Calculated properties

V5Ru6Rh (Immm, No. 71) | r2SCAN | computed band-gap energy: 0.0 eV
InRh4Te8 (F-43m) | r2SCAN+rVV10 | computed band-gap energy: 0.0 eV
BaZnNpO5 (C2/c, No. 15) | HSE06 | computed band-gap energy: 3.5 eV
Tl3CrSb2Te6 (C2/m, No. 12) | HSE06 | computed band-gap energy: 0.1 eV
Y2GeCl2 (P-3m1, No. 164) | HSE06 | computed band-gap energy: 0.4 eV
LiScAs2O7 (C2, No. 5) | HSE06 | computed band-gap energy: 5.9 eV
Tl3Pr2AcS6 (C2/m, No. 12) | HSE06 (remark: 4f levels left out) | computed band-gap energy: 2.4 eV
BaV2MoO8 (C2/m, No. 12) | HSE06 | computed band-gap energy: 1.4 eV